Computed values

Q: What does r2SCAN+rVV10 give for Na2Al2Si2Te2Se5S [P1, triclinic]?
A: The shear modulus is 11 GPa and the elastic modulus (E) is 28 GPa.

Q: What does r2SCAN+rVV10 give for cubic SrZrO3 [Pm-3m]?
A: The ΔEf is -3.61 eV atom⁻¹.
Measurements on SrZrO3 (Pnma) find a formation enthalpy of -1767.3 kJ/mol (298 K).

Q: What does r2SCAN+U give for ZnNi4O5 [C2/m]?
A: The shear modulus is 100 GPa and the elastic modulus (E) is 258 GPa.

Q: What does r2SCAN meta-GGA give for RbCu2Ga3O6 (rubidium copper gallium oxide) [R-3m, rhombohedral]?
A: The ΔEf is -1.59 eV atom⁻¹.

Q: What does r2SCAN meta-GGA give for LiBC (lithium borocarbide) [P-6m2, hexagonal]?
A: The ΔEf is -0.43 eV atom⁻¹.

Q: What does r2SCAN meta-GGA give for Nb4MoO13 [Pm]?
A: The shear modulus is 52 GPa and the elastic modulus (E) is 137 GPa.

Task: estimate the r2SCAN+rVV10 result for CuNbSe2 [P63mc].
Answer: density 7.00 g/cm³, energy above the convex hull of competing phases 59 meV per atom and cohesive energy of the solid 4.77 eV atom⁻¹

Q: What does r2SCAN meta-GGA give for the (01-12) surface of Hf4N (hafnium nitride) [P-3m1, trigonal]?
A: The γ_surf is 1.84 J m-2.

Q: What does r2SCAN meta-GGA give for the (100) surface of Li2LaOs2O7 (lithium lanthanum osmium oxide) [Cmc2_1, orthorhombic] (remark: on (100), O next to Li, H to O)?
A: The ΔE‡_diss(H2O*, r²SCAN) is 0.41 eV, the ETS for H2O dissociation in r2SCAN is -0.68 eV and the H2O dissociated-state energy with the fragments next to each other (r2SCAN meta-GGA) is -0.67 eV.

Q: What does r2SCAN+rVV10 give for Cs2Sc6S9 [P-31m] (remark: with most of the surface rearranged)?
A: The area-weighted mean surface energy from the Wulff construction is 0.54 J m-2, the Wulff area fraction of the main facet family is 55 %, the flatness of the crystal's equilibrium form is 1.52, the elongation of the equilibrium morphology is 1, the sphericity Ψ of the equilibrium particle shape is 0.84 and the formation energy of a 5-nanometer particle is -1.983 eV atom⁻¹.

Q: What does r2SCAN+U+rVV10 give for the (001) surface of Cu3ScO6 [C2/m]?
A: The VBM depth below vacuum is 7.20 eV.

Q: What does r2SCAN+rVV10 give for FeTe (ferrous telluride) [Cmc2_1, orthorhombic]?
A: The ΔEf is 0.11 eV atom⁻¹.

Task: estimate the r2SCAN meta-GGA result for the (10-10) surface of Sc5Ge3 (scandium germanide) [P6_3/mcm, hexagonal] (remark: on the Sc side of (10−10), next to Sc).
Answer: r2SCAN CH4(g) dissociative chemisorption barrier 0.10 eV, ΔE‡_diss(CH4*, r²SCAN) 0.34 eV, ETS for CH4 dissociation in r2SCAN 0.10 eV and CH4 dissociated-state energy with the fragments next to each other (r2SCAN meta-GGA) -1.70 eV

Q: What does rev-vdW-DF2 give for CaZnPbAs2 (calcium zinc lead arsenide) [R-3m, rhombohedral]?
A: The net magnetic moment μ is 0.00 μ_B/atom.

Task: estimate the G0W0@r2SCAN result for GaGeAsO6 [P312, trigonal] (atoms: as cut).
Answer: computed fundamental band gap from G₀W₀ 4.50 eV

Task: estimate the r2SCAN meta-GGA result for La8Pd9Se12 (lanthanum palladium selenide) [I-42d, tetragonal].
Answer: bulk modulus K 75 GPa

Q: What does HSE06 hybrid DFT give for RbNaGe2O5 [P2_1/c, monoclinic]?
A: The ΔEf is -1.80 eV atom⁻¹.

Task: estimate the r2SCAN meta-GGA result for Rb2CaO2 [Pbcn].
Answer: ΔEf -1.87 eV atom⁻¹

Q: What does LDA against the same mixture relaxed again give for the Zr-Mo-Al compound Zr2MoAl3 [P6_3/mmc, hexagonal] (compare: mixture)?
A: The ΔE_LDA vs. competing-phase mixture is 62 meV per atom.

Task: estimate the HSE06 hybrid DFT result for Tl2GeO3 [P2_12_12_1, orthorhombic].
Answer: computed Eg^dir 2.38 eV

Task: estimate the r2SCAN+rVV10 result for Ba7SiO4(BO3)3Br [P6_3mc, hexagonal].
Answer: ΔEf -3.13 eV atom⁻¹

Task: estimate the r2SCAN meta-GGA result for the La3CSb (001) surface [P4/mbm, tetragonal].
Answer: γ_surf 0.60 J m-2

Q: What does r2SCAN+U give for Rb5LiPu6Cl36 (rubidium lithium plutonium chloride) [R3, rhombohedral] (remark: the magnetic order is undecided)?
A: The net magnetic moment μ is 0.00 μ_B/atom.

Q: What does r2SCAN+D4 give for BiF3 [P63/mmc]?
A: The computed band gap is 4.27 eV.

Q: What does r2SCAN+rVV10 give for Cs3NaCd4Te6 (cesium sodium cadmium telluride) [C2, monoclinic]?
A: The density is 5.27 g/cm³ and the cohesive energy of the solid is 2.60 eV atom⁻¹.

Task: estimate the r2SCAN meta-GGA result for MgFeIr3Be [P3m1].
Answer: shear modulus 113 GPa and elastic modulus (E) 291 GPa

Q: What does r2SCANh give for rhombohedral BiAlO3 [R3c]?
A: The ΔEf is -2.25 eV atom⁻¹.

Task: estimate the r2SCAN meta-GGA result for the (001) surface of Ti-Co-Pd compound Ti2CoPd5 [Pmmm, orthorhombic].
Answer: γ_surf 1.98 J m-2

Q: What does HSE06+D3 give for MgCdTe2 (magnesium cadmium telluride) [I-42d, tetragonal]?
A: The computed band gap is 2.59 eV.

Task: estimate the r2SCAN meta-GGA result for CuPS [Pbcn, orthorhombic].
Answer: V/N 17.3 A^3/atom

Task: estimate the r2SCAN meta-GGA result for Ag7Mo4O16 (silver molybdenum oxide) [R-3m, rhombohedral].
Answer: ΔEf -1.32 eV atom⁻¹

Q: What does r2SCAN meta-GGA give for Sc3Cu2ZnN (scandium copper zinc nitride) [Fd-3m, cubic]?
A: The shear modulus is 64 GPa and the elastic modulus (E) is 162 GPa.